DFT results

## a single W adatom on Ru(0001) with a quarter monolayer of C
GGA-PBEsol results
remark: the same calculation in r2SCAN+rVV10 missed its lab check on metal adatoms; the adatom is metastable, as it's lower once it enters or rearranges the surface; the added element's arrangement is assumed
adsorption energy from the free atom (negative if bound): -7.832 eV

## supported Sn_4 cluster on a graphene sheet, lowest-energy 3D or upright configuration
r2SCAN+rVV10 results
remark: the heaped form may be barely stable, or a saddle
shortest Sn-Sn distance within the cluster: 2.82 Å
shortest distance to a surface C atom: 3.75 Å
net Bader charge on the cluster: 0.05 e
net Hirshfeld spin moment on the cluster: 0.0 μB
adhesion energy against the free cluster frozen in this shape (positive if bound): 0.37 eV